DFT results

Q: What does HSE give for ordered InSe$_{0.5}$S$_{0.5}$ in Pmn2$_{1}$, #31?
A: The computed direct gap E$_{g}$,dir is 2.137 eV.